Computed values

crystal	symmetry	system	lab value	theory	remark	result
ScMgNS	#123	-	-	r2SCAN	-	formation energy from the elements -1.54 eV/atom
TiSi2C3	P3m1	on the lattice of TaSi2C3	-	PBEsol	without LO-TO splitting	highest-frequency Γ mode without LO–TO splitting 771 cm^-1
NiBa2SeO6	#225	-	-	PET-OMat-S (machine-learned potential)	not the ground state	VRH shear modulus G 67.78 GPa; VRH Young's modulus 172.1 GPa; stiffness matrix element C11 182.1 GPa; stiffness matrix element C12 95.70 GPa; stiffness matrix element C44 91.69 GPa; Poisson's ratio (Hill) 0.270
GeGaAsSe	#156	-	-	PBEsol on HSE06 bands + spin-orbit coupling	-	300 K electron mobility averaged over x, y and z 398.0 cm²/Vs; basal-plane electron mobility at room temperature 400.8 cm²/Vs; electron mobility μ_e in the c direction at room temperature 392.2 cm²/Vs; 300 K hole mobility μ_p, avg. over crystal directions 337.0 cm²/Vs; in-plane (ab) hole mobility at room temperature 137.9 cm²/Vs; mobility of holes in the c direction at room temperature 735.2 cm²/Vs
Ag2Pt5Pd	#71	-	-	r2SCAN	-	maximum first-shell bond length around silver 2.820 Å
Zn2TiSi	#123	-1% biaxial strain in the (001) plane	-	LDA	-	min. optical phonon freq. at Γ (imag. as negative) 160.0 cm^-1
CuNa4KO2Se	#123	-	-	HSE06	-	theoretical lowest direct bandgap 2.916 eV
Nb (niobium)	#70	-	-	PET-MAD-S 1.6 (machine-learned potential)	without LO-TO splitting	highest-frequency Γ mode without LO–TO splitting 196 cm^-1
TiSi4C5	#119	-	-	mBEEF	-	formation energy from the elements -0.26 eV/atom
AgYCaS3	#12	-	-	PBEsol	without LO-TO splitting	highest-frequency Γ mode without LO–TO splitting 321 cm^-1
AlGaIn2P4	#38	-	Al0.25Ga0.25In0.5P (alloy, F-43m): band gap 2.25 eV (disordered alloy, at direct-indirect crossover composition)	PBEsol	-	theoretical energy band gap 1.07 eV
Rb2SeBr4	#139	+1% biaxial strain in the (110) plane	-	r2SCAN	-	strain energy per atom 0.442 meV atom⁻¹; half-trace of the in-plane stress tensor (compression negative) 0.180 GPa